Simulation summary

Within r²SCAN with the RPA's correction, AuCu3-type YPt₃ is found to have a mean formation energy of a set of vacancies (RPA-corrected) of 1.87 eV.
Bi₂Ge₂S₅ in P3̄m1, #164 was studied in HSE06, where its HSE06 band gap of the free-standing monolayer equals 1.20 eV.
ScHfNb₂C₄ in P2/m, #10 was studied in r2SCAN, where its bulk modulus equals 259 GPa.
Within r²SCAN+rVV10, NaGaTe₂ in Fdd2, #43 (no spin) is found to have a theoretical bandgap of 2.01 eV.
The (102) surface of BaPdGa6 in P4/mmm was studied in r²SCAN+rVV10, where its WF equals 4.01 eV.
KBa₂Y(CN₂)₄ in P422, #89 was studied in r2SCAN, where its bulk modulus equals 69 GPa.
RaMn₄FeGe₂Sb in P4/mmm, #123 was studied in r2SCAN, where its elastic shear modulus equals 36 GPa and its elastic modulus (E) equals 91 GPa.
Ti₃Sn₇O₂₀ in Cmmm, #65 was studied in HSE06, where its theoretical direct band gap equals 3.70 eV and its theoretical band gap including spin-orbit coupling equals 3.70 eV.